Calculated properties

compound  space group  case  functional  remark  calculated band gap [eV]  measured
NbCu₂  P6/mmm, hexagonal  -  r2SCAN+rVV10  -  0.00  -
Cs₂PoI₆  I4/m, tetragonal  biaxially strained by +3% in the (001) plane  HSE06 hybrid DFT  -  2.02  -
CdLuAsS  R3m, rhombohedral  -  sX-LDA  -  1.24  -
As₄Se₃Te₃  Cm, monoclinic  biaxially strained by -2% in the (100) plane  evGW@r2SCAN  -  0.82  unstrained As2Se1.5Te1.5 (alloy, amorphous): optical gap = 0.94 eV (optical absorption edge)
Ti2NbTe2  I4/mmm  on the lattice of Hf2NbTe2  vdW-DF2  -  0.00  -
Cd₅SSeTe₃  R3m, rhombohedral  -  rev-vdW-DF2  doubtful: the gap is so narrow that the bands may be crossed or inverted  0.05  -
Ca5TeSe4  Immm  at 0.5 GPa  HSE06 hybrid DFT  -  2.59  -
Na₄Ag₂Br₅Cl  Cmmm, orthorhombic  -  DSH  -  4.99  -